| Compound | Symmetry | Case | Functional | Remark | Result |
|---|---|---|---|---|---|
| Heusler FeCo2In | No. 225 | - | PET-OMat-S (machine-learned potential) | - | formation energy from the elements 0.07 eV/atom |
| Sc3AlN4 | No. 221 | ε_biax = +4.5% in the (001) plane | DFT (r2SCAN) | - | elastic strain energy 52.35 meV atom⁻¹; ⟨σ_∥⟩ (tension positive) 15.76 GPa |
| Mg2Zn2S3Se | No. 156 | - | PET-OMat-S (machine-learned potential) | without LO-TO splitting | highest-frequency Γ mode without LO–TO splitting 374 1/cm |
| SrGa3Al4 | No. 123 | - | DFT (r2SCAN) | - | formation energy from the elements -0.24 eV/atom |